Calculated properties

## LaZnGa3, (100) film, about 9 Å thick, with Al for the outermost Ga
MVS results
remark: doubtful
density of states within about 0.2 eV of the Fermi level: 0.447 states/eV per atom